Calculated properties

| crystal | symmetry | theory | K_0 [GPa] |
|---|---|---|---|
| CdHg2Zn3S6 | Cm | SevenNet-l3i5+D3(BJ) (machine-learned potential) | 64 |